Task: estimate the r2SCAN result for an O atom (bonded to 2 In and 1 Ga; 3.96 Å from the defect) at interstitial H (charge -1; as H on metal; nearest metals In at 1.8 Å, Zn at 2.0 Å, Zn at 2.5 Å, Ga at 3.2 Å and Zn at 3.2 Å) in amorphous InGaZnO4 (cooled at 270 K/ps) (remark: not checked against measurements; a learned potential made the glass; usually not the lowest form at this charge; includes a lasting rearrangement of the glass; without the cell's charged background, about 0.2 eV higher per unit of positive charge; with the core hole its sign may differ).
Answer: O 1s XPS binding energy shift (initial-state approximation) referenced to the mean of all O sites in the defect-free film 0.05 eV and O 1s BE shift (initial state only, same atom, defective minus pristine) -0.05 eV